Computed values

With PBEsol ΔSCF on r2SCAN+rVV10 geometries, we obtain for an F atom (in C5H2F6O2; bonded to C; one of 6 alike) of reacted hexafluoroacetylacetone (enol) (turned into C6H5F6O2 (with CH3 from the slab, on Si)) on amorphous SiO2 with 4.1 Si-CH3 per nm² (coverage 0.69 per nm²) (remark: not checked against measurements; one small patch, and a learned potential made the glass; other products may be lower) a ΔEB(F 1s) vs. Hhfac(g) (F bound to C, 1.34 Å from its heavy neighbor) of -1.42 eV.